r²SCAN run on C15 HfFe2 (space group Fd-3m, no. 227) finished: unit-cell edge length a = 7.029 angstrom; vs experiment: a = 7.028 Å (C15, 298 K)
HSE run on NaRa2O6At (space group Fm-3m, no. 225), neutral Cu at an interstitial site, supercell size: 30 atoms finished: calculated width of the largest electronic gap close to EF = 2.634 eV, calculated highest occupied to lowest unoccupied eigenvalue gap = 0.000 eV
PET-OMat-S (machine-learned potential) run on Ba4SrCa3Bi4 (space group I-42m) finished: atomic volume = 41.1 Å3/atom
r²SCAN run on TiIrPt2 (space group P4/mmm, no. 123), Ag at the Pt position, 1 of 16 replaced finished: energy of substitution = 1.59 eV
r²SCAN run on Ba2SrCr2O8 (space group R3m, no. 160), N at the O position (site 1 of 4), 1 of 16 replaced finished: density of states N(E) averaged over approximately EF ± 0.4 eV = 0.300 states/eV per atom, spin polarisation of the electronic states near the Fermi level = 98.92 %, net magnetic moment of the simulation cell (spin only) = 3 μ_B, max. atomic spin moment ms = 0.948 μ_B
vdW-DF2 run on Ti2TaNi2Al5 (space group P4/mbm, no. 127) (remark: doubtful: it includes the strain energy of another functional's geometry) finished: heat of formation = -0.40 eV atom⁻¹
GGA-PBEsol run on MgHgZn2TeSe3 (space group P1) finished: shear modulus (VRH average) = 19.36 GPa, Young's modulus (Voigt–Reuss–Hill average) = 51.73 GPa, maximum zone-centre phonon frequency ω_max of the modelled cell = 276.9 cm⁻¹, excess enthalpy over a mechanical mixture of I-4 MgHgZn2Te4 and I-4 MgHgZn2Se4 = 8.846 meV atom⁻¹, Poisson's ratio (Voigt–Reuss–Hill average) = 0.336, polycrystalline longitudinal sound velocity = 3.704 km/s
GGA-PBEsol run on PdCl2, neutral Pd antisite on the Cl site in a sheet, supercell size: 36 atoms finished: net magnetic moment of the simulation cell (spin only) = 1 μ_B, max. atomic spin moment ms = 0.301 μ_B